Simulation summary

Q: What does transition-state theory on optB88-vdW//r²SCAN+rVV10 give for tris(acetylacetonato)iridium adsorbed on a full inhibitor layer of (dimethylamino)trimethylsilane (bound by SiMe3(NMe2) + H* → SiC3H9* + C2H7N; 2.8 per nm²), less one molecule per cell, on non-crystalline SiO₂ with 4.1 surface OH groups per square nanometer (1.45 nm² supercell) (remark: not checked against measurements; one patch of a glass that a learned potential made; the slab has a lower form; with estimated vibrations)?
A: The activation energy of non-dissociative desorption at 250 °C (Arrhenius) is 1.03 eV, the log10 of the rate coefficient for molecular desorption in s⁻¹ at 150 °C is 6.6, the log10 of the rate coefficient for molecular desorption in s⁻¹ at 250 °C is 9.0 and the log10 of the rate coefficient for molecular desorption in s⁻¹ at 350 °C is 10.6.